Simulation summary

Calculations on rhombohedral Au₄HgTl₂ (R-3m, #166) with r2SCAN meta-GGA yield a density of 14.58 g/cm3, a crystal binding energy relative to isolated atoms of 2.62 eV atom⁻¹ and a N(EF) of 0.379 per eV per atom.

Calculations on tetragonal CaPdSi₃ (I4mm, #107) with r2SCAN meta-GGA yield a density of 4.36 g/cm3, an energy relative to competing phases of 45 meV per atom, a crystal binding energy relative to isolated atoms of 4.56 eV atom⁻¹ and a N(EF) of 0.29 per eV per atom.

Calculations on hexagonal NaBeAs (P6₃/mmc, #194) with r2SCAN+rVV10 yield a density of 3.21 g/cm3, an energy relative to competing phases of -128 meV per atom and a crystal binding energy relative to isolated atoms of 3.22 eV atom⁻¹. Experiment gives it a density of 3.16 g/cm³ (Ni2In type, directly measured density).

With GGA-PBE, we obtain for orthorhombic KBaAg (Cmcm, #63) a density of 3.20 g/cm3, an energy relative to competing phases of 29 meV per atom, a crystal binding energy relative to isolated atoms of 1.92 eV atom⁻¹ and a N(EF) of 0.72 per eV per atom.

With r2SCAN meta-GGA, we obtain for cubic CuBC₄N₄ (P-43m, #215) a density of 1.90 g/cm3, an energy relative to competing phases of 492 meV per atom and a crystal binding energy relative to isolated atoms of 5.76 eV atom⁻¹. As measured, it has a density of 1.94 g/cm³ (experimental density, not X-ray).

With r2SCAN meta-GGA, we obtain for cubic YCdTl₂ (Fm-3m, #225) a density of 9.87 g/cm3, an energy relative to competing phases of 132 meV per atom, a crystal binding energy relative to isolated atoms of 2.52 eV atom⁻¹ and a N(EF) of 0.42 per eV per atom.

Calculations on CrSI (Pmmn) with r2SCAN+rVV10 yield a density of 4.56 g/cm3, an energy relative to competing phases of 11 meV per atom and a crystal binding energy relative to isolated atoms of 3.62 eV atom⁻¹.

With r2SCAN meta-GGA, we obtain for rhombohedral NaAgSc₂S₄ (R-3m, #166) a density of 3.66 g/cm3 and an energy relative to competing phases of 16 meV per atom.